First-principles data

A surface N atom (bonded to 3 Al, and to Si of the adsorbate; level with the adsorbate-free surface's top heavy atom) beside reacted SiH4 (split into SiH3 (on N) and H (on Al)) on clean AlN(10$\bar{1}$0) (adsorbate coverage of 1.08 per nm²) was studied in r2SCAN ΔSCF on r2SCAN+rVV10 geometries (remark: its lab check passed, but had no case like this; other products may be lower), where its nitrogen 1s ionisation energy referred to the adsorbate-free surface's vacuum level after calibration against a single measured line equals 402.14 eV, its ΔBE(N 1s) vs. the substrate peak equals 1.03 eV, its initial-state part of BE(N 1s) − BE(substrate N 1s) equals 0.71 eV and its screening component of the substrate-referenced nitrogen 1s binding-energy shift equals 0.32 eV. Within r2SCAN+rVV10, lone Sn adatom on a suspended 1H-MoS$_{2}$ sheet, one layer thick, with a 21.8° tilt boundary of pentagons and heptagons with S-S bonds (at its adsorption site) is found to have a net Bader charge of Sn of 1.08 e, a shortest Sn-S distance of 2.57 Å and a shortest Sn-Mo distance of 3.22 Å. LuZnSn2 (P4/nmm) (r2SCAN structure) was studied in HSE06 + Boltzmann transport with a constant relaxation time (remark: the same calculation in r2SCAN missed its lab check on Hall coefficients for a constant mean free path), where its low-field ordinary Hall constant at 295 K for a field applied along the a direction (positive if hole-like) equals 0.402 ×10⁻¹⁰ m³/C, its low-field ordinary Hall coeff. (295 K, B ∥ c, n-type negative) equals 0.794 ×10⁻¹⁰ m³/C and its orientationally averaged weak-field ordinary Hall coefficient at 295 K equals 0.533 ×10⁻¹⁰ m³/C. Within r2SCAN on r2SCAN+rVV10 geometries, a Cl atom (in ClMoO2; bonded to Mo) of the adsorbed product of the step O-H* + MoO2Cl2 → O-MoO2Cl* + HCl on hydroxylated β-Ga$_{2}$O$_{3}$(010) (5.8 terminal OH/nm², 5.8 bridging OH/nm²) (adsorbate coverage of 0.73 per nm²) (remark: the product may have lower forms) is found to have a net Bader charge of the chlorine atom in the ground state of -0.53 e, an atoms-in-molecules (AIM) charge on Cl with the core vacancy present and its charge counted of 0.11 e and a Bader electron gain ΔN of the adsorbate in response to core ionization (overestimates the transferred charge) of 0.28. Within a mean-field microkinetic model on r2SCAN+rVV10//rev-vdW-DF2 (worse than guessing on published processes), AB-type thermal ALD of Ru on the Ru(0001) surface (A = Ru(CH$_{2}$CHCH$_{2}$)$_{2}$(cod), B = H$_{2}$O) (doses: 10 Pa for 2 s then 100 Pa for 10 s, with 5 s purges, cod: 1,5-cyclooctadiene) (remark: this model missed its lab check; the model has no sink for the precursor's carbon, so any that stays limits growth; self-limited growth, with solid RuO2 favoured) is found to have a net areal density of Ru atoms added per cycle at 400 °C of 1.3 atoms/nm². an interstitial Zn atom in normal-density a-SiO$_{2}$ generated by bond switching (defect charge 0, energetically preferred site of each cell, arithmetic mean over cells) was studied in r²SCAN (remark: this method missed its lab check; the glass is a bond-switching model), where its d$_{NN}$ of Zn equals 3.22 Å. Within r2SCAN+rVV10, a full inhibitor layer of butanal (bound by butanal → C4H7O* + ½ H2) on clean Pt(111) (A = 1.67 nm², θ = 5.4 molecules nm⁻²) is found to have a diameter of the largest hole left once the weakest-bound molecule is removed of 3.1 Å, an A$_{vdW}$/A$_{surface}$, with A$_{vdW}$ the area covered by the molecules' van der Waals spheres of 0.99, a maximum gap diameter, d$_{max}$ of 0.4 Å and a mean height of the topmost atoms of the molecules above the surface of 6.3 Å. An O atom (bonded to 4 In; 3.02 Å from the defect) at interstitial H (charge -1; as a hydroxyl; nearest metals In at 2.4 Å, In at 2.5 Å, In at 2.5 Å, In at 2.6 Å and In at 3.1 Å) in amorphous 10:1:1 indium-gallium-zinc oxide was studied in HSE06 on r2SCAN geometries (remark: such values missed their lab check; a learned potential made the glass; it may ionize in a larger cell; metals trap two of the electrons, and in HSE06 such forms are almost never as stable as charge +1; includes a lasting rearrangement of the glass), where its electric quadrupole coupling constant C_Q of the O-17 nucleus equals -1.84 MHz. thermal ALD of CoAl on Al/Co-terminated CoAl(110) from Co(acac)2, then Al(CH3CH(CH2)CH3)3 (doses: 10 Pa for 2 s then 100 Pa for 10 s, with 5 s purges, acac: acetylacetonate) was studied in a mean-field microkinetic model on optB88-vdW//rev-vdW-DF2 (worse than guessing on published processes) (remark: this model missed its lab check; the model has no sink for the precursor's carbon, so any that stays limits growth; no growth of CoAl, with solid C favoured; that may be false, as this functional puts deposition too far uphill), where its net areal density of Al atoms added per cycle at 100 °C equals 0.00 atoms/nm² and its net areal density of Co atoms added per cycle at 100 °C equals 0.00 atoms/nm². Within HSE06 on r2SCAN geometries, a Ga atom (neighbours O at 1.86, 1.88 and 1.88 Å; H at 1.57 Å; nearest metal Zn at 2.94 Å; 1.57 Å from the defect) at an O vacancy holding one H (charge -1; as H on metal; the missing O was bonded to 2 Ga and 2 Zn; nearest metals Ga at 1.8 Å, Zn at 2.5 Å, Ga at 2.9 Å, In at 3.3 Å and Zn at 3.5 Å) in low-density amorphous InGaZnO$_{4}$ (5.24 g/cm³) (remark: such values missed their lab check; a learned potential made the glass; it may ionize in a larger cell; metals trap two of the electrons, and in HSE06 such forms are almost never as stable as charge +1; includes a lasting rearrangement of the glass; the sign means little, as η is near 1) is found to have a ⁷¹Ga C_Q of -19.1 MHz and an electric field gradient asymmetry parameter of 0.92. Within HSE06-D3(BJ) on r2SCAN+rVV10 geometries, free-standing monolayer h-BN with a ten-atom hole (two fused rings) whose 8 rim atoms each carry one H (in a periodic sheet of 94 atoms) is found to have a theoretical gap between the filled and empty levels at Γ of 5.62 eV. Within PBE0-D3(BJ)//ωB97X-D3(BJ), the gas-phase electron-impact dissociative ionization SiCl$_{3}$(NH$_{3}$) + e⁻ → Cl⁺ + SiCl$_{2}$(NH$_{3}$) + 2e⁻ (remark: not checked against measurements) is found to have an E$_{th}$ (thermochemical, 0 K) of 15.38 eV.